Rb₃Na₂GaF₉ (rubidium sodium gallium fluoride) (P3̄m1, No. 164); r2SCAN; 4p orbital population per Rb atom (occupied states) 6.0; barycentre of the filled part of the Rb 4p band referenced to the Fermi energy -6.78 eV; 4s orbital population per Ga atom (occupied states) 0.4; barycentre of the filled part of the Ga 4s band referenced to the Fermi energy -4.59 eV; 4p orbital population per Ga atom (occupied states) 0.6; barycentre of the filled part of the Ga 4p band referenced to the Fermi energy -2.71 eV
Ba₆Pt₂NBr₃ (C2/m, No. 12); r2SCAN+rVV10; 4p orbital population per Br atom (occupied states) 5.7; barycentre of the filled part of the Br 4p band referenced to the Fermi energy -5.57 eV
intermetallic Ba₃Zn₂Ga₃ (Cmcm, No. 63); r2SCAN; 4p orbital population per Ga atom (occupied states) 3.1; barycentre of the filled part of the Ga 4p band referenced to the Fermi energy -1.64 eV
intermetallic MgAg₃ZnAl (Cmcm, No. 63); r2SCAN; 4d orbital population per Ag atom (occupied states) 9.8; barycentre of the filled part of the Ag 4d band referenced to the Fermi energy -5.52 eV; 3d orbital population per Zn atom (occupied states) 10; barycentre of the filled part of the Zn 3d band referenced to the Fermi energy -7.86 eV; 3p orbital population per Al atom (occupied states) 3.1; barycentre of the filled part of the Al 3p band referenced to the Fermi energy -3.49 eV